HSE06 run on Cs₃Sc₂As₃ (space group P2₁/m, No. 11) finished: calculated VBM–CBM gap = 1.13 eV
r2SCAN run on Fe₃Ir (space group I4/mmm, No. 139) finished: calculated VBM–CBM gap = 0.00 eV
HSE06 run on HgSiPH (space group P3m1) finished: calculated VBM–CBM gap = 1.34 eV
r2SCAN run on TlPbRhF₆ (space group P-31c, No. 163) finished: calculated VBM–CBM gap = 2.29 eV
HSE06 run on KAgCuBr5 (space group C2/c) finished: calculated VBM–CBM gap = 0.71 eV
HSE06 run on ZnNiTiO₄ (space group Imma, No. 74) finished: calculated VBM–CBM gap = 2.94 eV
HSE06 run on Ge₂SbS₃ (space group P2₁/m, No. 11) finished: calculated VBM–CBM gap = 0.00 eV
r2SCAN run on Ta₆Cr₅Ru (space group Immm, No. 71) finished: calculated VBM–CBM gap = 0.00 eV
HSE06 run on Ba₂Y₂Ge₄O₁₃ (space group C2/c, No. 15) finished: calculated VBM–CBM gap = 5.50 eV
HSE06 run on Fr5PuO6 (space group C2/m) finished: calculated VBM–CBM gap = 3.35 eV
r²SCAN+rVV10 run on Ta₂MoSe₂S₄ (space group P3m1, No. 156) finished: calculated VBM–CBM gap = 0.00 eV
HSE06 run on AcPO4 (space group P21/c) finished: calculated VBM–CBM gap = 7.48 eV
HSE06 run on Li₂MnV(P₂O₇)₂ (space group P1, No. 1) finished: calculated VBM–CBM gap = 2.11 eV
HSE06 run on Sr₃EuN₂Cl₂ (space group Cm, No. 8) finished: calculated VBM–CBM gap = 1.42 eV
HSE06 run on Zn₂SnGeAs₄ (space group I-4, No. 82) finished: calculated VBM–CBM gap = 0.88 eV
HSE06 run on LuTeAt (space group Pmmn) finished: calculated VBM–CBM gap = 1.95 eV
HSE06 run on Cu2NiGeSe4 (space group C2) finished: calculated VBM–CBM gap = 0.77 eV
HSE06 run on K₂MnNp₂Se₆ (space group C2/m, No. 12) finished: calculated VBM–CBM gap = 1.88 eV
HSE06 run on SnNbF₆ (space group C2/m, No. 12) finished: calculated VBM–CBM gap = 2.11 eV
r2SCAN run on YNi2Ge3 (space group I4/mmm) finished: calculated VBM–CBM gap = 0.00 eV
r2SCAN run on Ti₆Sn₂As (space group P-62m, No. 189) finished: calculated VBM–CBM gap = 0.00 eV
HSE06 run on CsU2(PO4)3 (space group P21/c) finished: calculated VBM–CBM gap = 3.18 eV
r2SCAN run on Rb2CaH2F2 (space group I4/mmm) finished: calculated VBM–CBM gap = 4.19 eV
HSE06 run on CsLuMnO3 (space group Cmcm) finished: calculated VBM–CBM gap = 2.96 eV